Within OFR2, Ge2TeSe6 in C2/m (remark: doubtful: it includes the strain energy of another functional's geometry) is found to have a heat of formation of -0.10 eV atom⁻¹.
ordered Zn0.25Cd0.75AsP in P1 was studied in PBEsol, where its aggregate compressional wave velocity VP equals 4.059 km/s, its shear sound speed (polycrystalline) equals 2.245 km/s and its Debye temperature ΘD from the average sound velocity equals 265.5 K.
TaV3O10 in P1 was studied in BEEF-vdW (remark: doubtful), where its CBM effective mass equals 2.90 m_0.
Al7P4Sb2As in P1 was studied in PBEsol (remark: doubtful), where its CBM effective mass equals 0.31 m_0.
Within PET-OMAD-S (machine-learned potential), AgRhSnS4 in Imma is found to have a V/N of 19.8 Å³/atom.
Ru2Al3 in I4/mmm was studied in optB88-vdW, where its electronic density of states near the Fermi level (within about 0.2 eV) equals 0.264 states/eV per atom.
Within PBEsol, Zn3SnSeTe3 in P4/mmm is found to have an electronic density of states near the Fermi level (within about 0.2 eV) of 0.234 states/eV per atom, a Hill shear modulus of 27.71 GPa, a Young's modulus E in the Hill approximation of 71.59 GPa, an elastic constant C11 of 89.70 GPa, an elastic constant C12 of 49.94 GPa and an elastic constant C13 of 33.11 GPa.
hexagonal ZrO in P-62m was studied in BLYP, where its computed energy gap equals 0.00 eV.